Mg2Sc3Pd3 in P63/mcm, neutral Pd-on-Mg antisite, 32-atom cell, from the pure elements by PET-MAD-S 1.6 (machine-learned potential) -> E_form -0.35 eV
MgLa2GeO6 in R-3, substitutional Si impurity at the Ge site, 1 in 4 by BLYP -> calculated width of the largest electronic gap close to E_F 4.302 eV, calculated energy of the lowest unoccupied state relative to the highest occupied state 4.302 eV
In3Al2PSb4 in R3m, (11-20) surface, 4.4 Å film by HSE12s -> E_vac − E_VBM 5.50 eV
LiUFe4P4 in Cmmm, S substituting for P (site 1 of 2), 8.33% S by r2SCAN+rVV10 -> DOS within ~0.4 eV of E_F 0.663 states/eV per atom
Li4RuH6 in R-3c, neutral vacancy on the H sublattice, 44-atom cell, from the pure elements by r2SCAN -> E_form 1.65 eV
LiTlHgTe2 in C2/m by N12 -> average electron effective mass 0.19 m_0
Zr2Ge in I4/mmm by PBEsol -> volume per atom 19.4 Å^3/atom
PbCdZn2Se4 in I-4, (100) surface, 15.3 Å film by vdW-DF2 (remark: doubtful: it includes the strain energy of another functional's geometry) -> surface energy 0.38 J/m²